Computed values

monoclinic HfO2(010) between Mo(110) electrodes with 5.6 more O per nm², O atom (bonded to 2 Hf at 2.00 to 2.07 Å and 1 Mo at 2.20 Å; 2.8 Å from the defect's centre; 2.0 Å into the monoclinic HfO2(010) from the electrode's outer plane) at Si on Mo's site (0.4 Å into the electrode from the electrode's outer plane) in a stack
functional: PBEsol ΔSCF on r²SCAN geometries
remark: atoms' shifts narrowly missed their lab check; one small model of the interface; includes a wider rearrangement of the stack
O 1s CLS vs. the same atom with the defect absent: -0.26 eV
ΔE$_B$^initial(O 1s) vs. the same atom without the defect: -0.35 eV
O 1s chemical shift due to final-state effects, relative to the same atom in the defect-free system: 0.09 eV

a-InGaO (In:Ga = 1:2), O atom (of a hydroxyl; neighbours Ga at 1.90 Å (which has 4 O), Ga at 2.15 Å (6 O), In at 2.59 Å (5 O); H at 0.986 Å; 0.99 Å from the defect) at interstitial H (charge +1; as a hydroxyl; nearest metals Ga at 2.3 Å, Ga at 2.7 Å, In at 2.7 Å, Ga at 2.8 Å and Ga at 2.9 Å)
functional: HSE06 ΔSCF on r²SCAN geometries
remark: a learned potential made the glass; includes a lasting rearrangement of the glass; without the cell's charged background, about 0.2 eV higher per unit of positive charge
O 1s binding energy relative to the average for oxygen in the defect-free film: 1.20 eV

a-InGaO (In:Ga = 1:1), O atom (neighbours Ga at 1.88 Å (which has 4 O), Ga at 1.93 Å (4 O), Ga at 1.95 Å (4 O); 2.36 Å from the defect) at an O vacancy holding one H (charge +1; as H on metal; the missing O was bonded to 2 In and 2 Ga; nearest metals Ga at 2.1 Å, In at 2.2 Å, Ga at 2.4 Å, In at 2.9 Å and In at 3.4 Å)
functional: r²SCAN ΔSCF
remark: not checked against measurements; a learned potential made the glass; the structure isn't a minimum in HSE06; without the cell's charged background, about 0.2 eV higher per unit of positive charge
O 1s binding energy relative to the average for oxygen in the defect-free film: 1.30 eV

a-InZnO (In:Zn = 2:1), O atom (of a hydroxyl; neighbours Zn at 2.00 Å (which has 4 O), Zn at 2.08 Å (5 O), In at 2.30 Å (6 O); H at 0.976 Å; 0.98 Å from the defect) at interstitial H (charge -1; as a hydroxyl; nearest metals Zn at 2.4 Å, Zn at 2.5 Å, In at 2.7 Å, In at 2.8 Å and In at 3.0 Å)
functional: HSE06 ΔSCF on r²SCAN geometries
remark: a learned potential made the glass; metals trap two of the electrons, and in HSE06 such forms are almost never as stable as charge +1; includes a lasting rearrangement of the glass; without the cell's charged background, about 0.2 eV higher per unit of positive charge
O 1s binding energy relative to the average for oxygen in the defect-free film: 1.13 eV